[HSE06 hybrid DFT] AgInSe2 [R3m]: calculated band-gap energy = 0.00 eV; vs experimental value: AgInSe2 (I-42d): band gap = 1.18 eV
[HSE06 hybrid DFT] tetragonal barium titanium oxide [P4mm, no. 99], +1% biaxial strain in the (110) plane: calculated band-gap energy = 3.21 eV; vs experimental value: unstrained BaTiO3 (P4mm): band gap = 3.4 eV (bulk)